[ωB97X-D3(BJ)] reaction of Ta(CH3)3Cl2 with PH3 to form Ta(CH3)2(PH2)Cl2 and CH4 in the gas phase: length of the reacting Ta–C bond in the first reactant = 2.14 Å, Mayer bond order in reactant 1 of the Ta–C bond involved in the reaction = 1.10, atomic charge of Ta in the first reactant from Hirshfeld population analysis = 0.68 e, bond distance d(H–P) (reactant 2, reacting bond) = 1.42 Å, MBO of the reacting H–P bond in reactant 2 = 0.98
[ωB97X-D3(BJ)] the transition state of the gas-phase protolysis Ta(CH3)3Cl2 + HCOOH → Ta(HCOO)(CH3)2Cl2 + CH4, singlet path: breaking Ta–C bond length = 2.37 Å, Mayer bond order of the breaking Ta–C bond = 0.73, breaking H–O bond length = 1.14 Å, Mayer bond order of the breaking H–O bond = 0.59, distance between the Ta and O atoms of the bond being made = 2.19 Å, Mayer bond order of the incipient Ta···O bond = 0.48